Calculated properties

rutile SnO2, interstitial Mg atom, direction-averaged, defect charge +2, carrier-phonon scattering not included
functional: HSE06 (partly with r2SCAN force constants) + T-matrix and Boltzmann transport
remark: the same calculation in r2SCAN missed its lab check on dopants that give free carriers; the defect's scattering is probably a little low
kL (300 K, defect conc. 1e17 cm⁻³): 47.7 W m-1 K-1
phonon thermal conductivity at room temperature and a defect density of 1 × 10¹⁸ cm⁻³: 47.4 W m-1 K-1
lattice thermal conductivity at room temperature for a defect concentration of 1 × 10¹⁹ cm⁻³: 45.0 W m-1 K-1
phononic thermal conductivity at room temperature with 1 × 10²⁰ defects per cubic centimeter: 32.7 W m-1 K-1
κ_lat(300 K) at a defect concentration of 1×10²¹ cm⁻³: 14.7 W m-1 K-1

GaAlAs2:Te (P-4m2, [Te] = 6.8×10²⁰ cm⁻³, 3.12% of As sites), ordered alloy, periodic array of neutral dopants, at the undoped r2SCAN lattice, site symmetry mm2
functional: r²SCAN
remark: not checked against measurements
mean Te nearest-neighbour bond length: 2.683 Å
shortest nearest-neighbour bond length at the tellurium atom: 2.666 Å
longest bond length around Te: 2.699 Å
displacement Δr of Te relative to the host lattice site: 0.01 Å
average bond length of the replaced host atom before doping: 2.457 Å

monoclinic ZrO2, complex of a Ge atom occupying a Zr lattice site and a Ti atom occupying a Zr lattice site, spin-1/2 center with charge +1 and roughly C1 symmetry
functional: HSE
remark: a lower, rearranged state exists
net unpaired spin on all germanium atoms combined: -0.01 electrons
net unpaired spin on all oxygen atoms combined: 1.05 electrons
net unpaired spin on all titanium atoms combined: -0.03 electrons
net unpaired spin on all zirconium atoms combined: -0.01 electrons

an O vacancy near the interface of Al2O3 on As-terminated In0.5Ga0.5As(001), 5.2 Å into the amorphous Al2O3 from interface 1, the upper As-terminated (001) face of In0.5Ga0.5As against Al2O3
functional: r²SCAN
remark: one site in one model; one charge is only metastable; the glass itself may hold the carrier; the same calculation in HSE06 missed its lab check
E(+1/0) − EV, with EV of In0.5Ga0.5As: 0.63 eV

short-circuited Cr(001)/PbZr0.5Ti0.5O3(001)/Cr(001) capacitor with a tetragonal P4mm film, 16 cation planes thick, ending in (Zr,Ti)O2 below and PbO above, ordered alloy, bcc Cr strained to fit the film, abrupt single-domain model, polarized away from the top interface, planes counted from the interface that the polarization points away from
functional: r2SCAN+rVV10
remark: not checked against measurements
out-of-plane polar cation–anion displacement in cation layer 13: 0.48 Å
out-of-plane polar cation–anion displacement in cation layer 14: 0.34 Å
out-of-plane polar cation–anion displacement in cation layer 15: 0.49 Å
out-of-plane polar cation–anion displacement in cation layer 16: 0.23 Å

reaction Ir(CH2CHCHCH2)(Cp)* → Ir(Cp)* + CH2CHCHCH2* on Ir(211) precovered with 7.7 CO per nm², lateral cell area: 1.82 nm²
functional: harmonic transition-state theory on r2SCAN+rVV10//rev-vdW-DF2
remark: the same calculation in rev-vdW-DF2 missed its lab check on clean surfaces' barriers; the saddle has no imaginary mode on a rigid slab; may be too fast, as any rise to the separated fragments isn't counted
log10 of the forward rate constant in s⁻¹ at 200 °C: 9.9
log10 of the forward rate constant in s⁻¹ at 300 °C: 10.4
log10 of the forward rate constant in s⁻¹ at 400 °C: 10.8
log10 of the unblocked reaction probability per gas-surface encounter at 300 °C (no blocking by the layer): 0.0

amorphous multicomponent oxide with In, Ga and Zn cations in a mole ratio of 1:3:2, Ga atom (bonded to 4 O; 3.68 Å from the defect) at an O vacancy with one H 2.5 Å away (charge -1; as H on metal; the missing O was bonded to 2 In, 1 Ga and 1 Zn; the metals nearest to the vacant site are In at 1.8 Å, In at 1.9 Å, Ga at 2.3 Å, Zn at 2.5 Å and Zn at 3.7 Å)
functional: HSE06 on r2SCAN geometries
remark: such values missed their lab check; a learned potential made the glass; metals trap two of the electrons, and in HSE06 such forms are almost never as stable as charge +1
⁷¹Ga quadrupolar coupling constant C_Q: 17.8 MHz

migration of the H atom deeper into Mo at its (111) surface, 15.5 H atoms per nm² adsorbed (8 per cell), weakest-bound atom only, from its best site no deeper than 2.15 Å to the best site in the 2.15–4.3 Å depth range, remaining H left on the surface, over-the-barrier only
functional: RPBE + harmonic transition-state theory on rescaled rev-vdW-DF2 geometries and vibrations
remark: not checked against measurements; the saddle leads to a state with another adatom moved
log₁₀(k/s⁻¹) at 200 °C: 9.7
log₁₀(k/s⁻¹) at 300 °C: 10.4
log₁₀(k/s⁻¹) at 400 °C: 10.8

rock-salt MgO, Sn_i diffusion, path: the lowest for long-range travel, charge +4
functional: GGA-PBEsol
remark: not checked against measurements
lowest principal value of the migration dipole tensor, P_saddle − ⟨P_ground⟩ with the ground state averaged over its orientations (positive when it dilates the lattice): -13.2 eV
intermediate principal value of the saddle-point elastic dipole tensor relative to the orientation-averaged ground state (positive = expansive): 16.1 eV
largest eigenvalue of ΔPij = Pij(saddle) − ⟨Pij(ground state)⟩ averaged over orientations (positive for lattice expansion): 23.7 eV

Ru diffusion along the Cu(111)/N-terminated WC-type TaN(0001) coincidence interface, 4:3 coincidence cell, rotation angle 30°, TaN strained by -0.6% and -0.6%
functional: GGA-PBEsol
remark: the same calculation in r2SCAN missed its lab check; an idealized interface
Em of the substitutional Ru–Cu vacancy pair along [-101]: 1.49 eV
Em of the substitutional Ru–Cu vacancy pair along [1-21]: 1.49 eV

amorphous gallium zinc oxide with an atomic Ga:Zn ratio of 1:5, Zn atom (bonded to 4 O; 3.84 Å from the defect) (the lower in coupling of 2 such) at an O vacancy holding one H (charge -1; as H on metal; the missing O was bonded to 1 Ga and 2 Zn; nearest metals Ga at 1.5 Å, Zn at 1.5 Å, Zn at 1.9 Å, Zn at 3.1 Å and Zn at 3.2 Å)
functional: r²SCAN
remark: such values missed their lab check; a learned potential made the glass; it may ionize in a larger cell; metals trap two of the electrons, and in HSE06 such forms are almost never as stable as charge +1; the sign means little, as η is near 1
⁶⁷Zn NQCC (C_Q): 21.0 MHz
quadrupolar asymmetry: 0.91

second transition state in the aqueous cleavage of the Si-O bond of Si(OH)3-OC(O)CH3 (a cluster model of deposited SiO2) by water (helped by H3PO4), 3 further explicit waters, etchant at 1 mol/L, associative path; at this point: H transfer
functional: B3LYP-D4/C-PCM
length of the Si–O bond to the leaving group: 1.876 Å
imag. freq. (abs. value): 589 cm-1

additional N atom in a-W4N, in one cell, highest saddle point of the easiest endless diffusion path, with W neighbours at 1.97, 1.98, 2.11 and 2.12 Å, ZPE neglected
functional: PBEsol on rescaled r2SCAN geometries
remark: not checked against measurements; exchange with the host's own atoms wasn't searched, and may be easier; for H in metallic glasses such barriers are mostly above the measured ones; a learned potential made the glass
activation energy for permeation per atom relative to N2 gas: 0.45 eV
energy barrier to diffusion E_diff: 2.33 eV

a free-standing (10-10) film of 6 cation layers cut from wurtzite (P63mc) GaN, 2×1 cell, bare, doped with 1 Sc for Ga per 33 Å² cell, dopants in the outermost cation layer
functional: r2SCAN on r2SCAN+rVV10 geometries
remark: the same calculation in r2SCAN+rVV10 missed its lab check
segregation energy from the film center, negative if favorable: -0.384 eV per Sc

Sn-substituted Pca2₁ Hf0.5Zr0.5O2, 6.25% of cation sites, +2% biaxial strain relative to the polar phase's (001) plane, lowest-energy orientation for this phase, one Hf15Zr15Sn2O64 SQS cell
functional: r2SCAN+rVV10
remark: not checked against measurements
relative energy with respect to the ferroelectric Pca2_1 film: -13.3 meV per formula unit

(001)-oriented polar orthorhombic Hf0.5Zr0.5O2 (space group Pca2_1) between short-circuited (110)-oriented molybdenum electrodes, 8 cation monolayers, chemically ordered alloy, epitaxially strained bcc Mo, ideal abrupt monodomain, nonpolar reference cubic fluorite, W substituted for the electrode metal in the plane next to the film at the top interface, P pointing into the top interface
functional: RPBE on r2SCAN+rVV10 geometries
remark: the same calculation in HSE06 missed its lab check
φBn at the interface where P points from the electrode into the film: 1.38 eV
n-type SBH (polarization into the interface): 1.80 eV
hole barrier height for polarization directed away from the interface: 2.78 eV
EF − EV at the interface that the polarisation points towards: 2.36 eV

NH2/NH-terminated β-Si3N4(0001) (6.0 NH2 nm⁻², 6.0 NH nm⁻²), band of the Si-N stretch of NH2 bonded to Si (mixed with the motion of the slab's own bonds; 6 modes per cell) at the reacting site before the step N-H* + HfBr4 → N-HfBr3* + HBr, A_cell = 1.5 nm²
functional: GGA-PBEsol
remark: not checked against measurements
IR intensity per cell from the dynamic dipole normal to the surface: 83 km/mol

amorphous multicomponent oxide with In, Ga and Zn cations in a mole ratio of 5:1:6, Ga atom (bonded to 4 O; 3.84 Å from the defect) at an O vacancy (charge +2; the missing O was bonded to 2 In and 2 Zn; nearest metals Zn at 2.2 Å, In at 2.2 Å, Zn at 2.6 Å, In at 2.6 Å and Ga at 3.3 Å)
functional: HSE06 on r2SCAN geometries
remark: such values missed their lab check; a learned potential made the glass
⁷¹Ga quadrupolar coupling constant C_Q: -7.9 MHz

amorphous indium gallium oxide with an atomic In:Ga ratio of 1:1, O atom (bonded to 2 In and 1 Ga; 3.30 Å from the defect) at an O vacancy with one H 2.1 Å away (charge -1; as H on metal; the missing O was bonded to 3 Ga; the metals nearest to the vacant site are Ga at 1.7 Å, In at 1.7 Å, Ga at 2.7 Å, Ga at 3.3 Å and Ga at 3.4 Å)
functional: r²SCAN
remark: such values missed their lab check; a learned potential made the glass; metals trap two of the electrons, and in HSE06 such forms are almost never as stable as charge +1; includes a lasting rearrangement of the glass
¹⁷O quadrupolar coupling constant C_Q: 4.52 MHz
quadrupolar asymmetry: 0.75

TiSi2O6 glass, one He atom, at one cell's bottleneck, in a ring of 3 Ti, 3 Si and 6 O atoms, centred 2.26 Å from the nearest atom of the undisturbed glass, closest contact He to O 2.40 Å
functional: transition-state theory on r2SCAN+rVV10
remark: not checked against measurements; a learned potential made the glass; uncertain by an order of magnitude or more; a real film may be far more permeable
decadic logarithm of the gas permeability coefficient in mol·m⁻¹·s⁻¹·Pa⁻¹ for that cell at infinite dilution and 25 °C: -17.6
decadic logarithm of the gas permeability coefficient in mol·m⁻¹·s⁻¹·Pa⁻¹ for that cell at infinite dilution and 200 °C: -15.9
decadic logarithm of the gas permeability coefficient in mol·m⁻¹·s⁻¹·Pa⁻¹ for that cell at infinite dilution and 400 °C: -15.0
decadic logarithm of the gas permeability coefficient in mol·m⁻¹·s⁻¹·Pa⁻¹ for that cell at infinite dilution and 900 °C: -14.1

CH3C(CH)CH* dissociating to CH3C(C)CH* + H* on Al/Cu-terminated θ-CuAl2(101)
functional: harmonic transition-state theory on optB88-vdW//rev-vdW-DF2
remark: the same calculation in rev-vdW-DF2 missed its lab check on barriers
log10 kb (s⁻¹ per site, unit coverages) at 300 °C: 3.6

CH_Se in free-standing monolayer 1T-SnSe2
functional: dielectric-dependent range-separated hybrid r2SCAN
remark: one charge is never the lowest in HSE06 (negative U); such values missed their lab check
(1+/0) donor level above the valence band: 1.37 eV
(1+/0) donor level below the conduction band: 0.99 eV
CTL (+1/0) w.r.t. vacuum: -5.68 eV
(0/1−) acceptor level above the valence band: 0.93 eV
(0/1−) acceptor level below the conduction band: 1.43 eV
CTL (0/-1) w.r.t. vacuum: -6.11 eV

baddeleyite-type HfO2, Re atom occupying a Hf lattice site, charge +2, spin 1/2, about C1 symmetry, nucleus: O with 1 Re at 2.02 Å and 3 Hf at 2.22 to 2.35 Å, 2.02 Å from the atom with the most spin
functional: PBEsol on HSE06 geometries
Fermi contact hyperfine coupling a_iso of ¹⁷O: -0.83 MHz
A_dip(¹⁷O) (A∥ = A_iso + 2A_dip): -9.18 MHz
¹⁷O quadrupole coupling constant: -4.23 MHz
Voronoi spin population of the atom: 0.059 electrons

AlN(10-10) slab with each top Al terminated by a single NH2 and each top N by a single H, C atom (in C5H7O2, which has no bond to the surface; bonded to H and 2 C) of reacted acetylacetone (enol) (split into C5H7O2 (with no bond to the surface) and H (on N)), surface coverage 1.08 nm⁻²
functional: r2SCAN ΔSCF on r2SCAN+rVV10 geometries
remark: its lab check passed, but had no case like this; other products may be lower
C 1s binding energy (referenced to the vacuum level of the adsorbate-free surface, calibrated to one measured line): 288.03 eV